According to r2SCAN, Co3PdPt4 in Cmmm has a magnetic moment of 1.01 μB per atom.
At the r²SCAN+U+rVV10 level, V3O7 in P1 shows a magnetic moment of 0.03 μB per atom.